metallic rhodium [Fm$\bar{3}$m], P replacing Rh at the coherent twin interface with (111) twin plane / PBEsol on r2SCAN geometries (remark: not checked against measurements; a lower structure may be missing) / segregation energy (on the site nearest the fault plane, negative if bound) -0.078 eV / segregation energy (on the lowest site near the fault, negative if bound) -0.049 eV
InN [P63mc], Bi on N's site at the I2 stacking fault on (0001), charge 0 / HSE06 on r2SCAN geometries (remark: not checked against measurements) / segregation energy (on the site nearest the fault plane, negative if bound) -0.232 eV